Computed values

- the reaction SiBr4* → SiBr3* + Br* on Mo(111): harmonic transition-state theory on optB88-vdW//rev-vdW-DF2 (remark: the same calculation in rev-vdW-DF2 missed its lab check on barriers; it probably has a faster way to split; no saddle, as the path falls straight to the products; a reactant or product has no intact minimum; further bonds break past the saddle) common logarithm of the rate constant of the back reaction in s⁻¹ per site, at 300 °C and unit coverages 5.1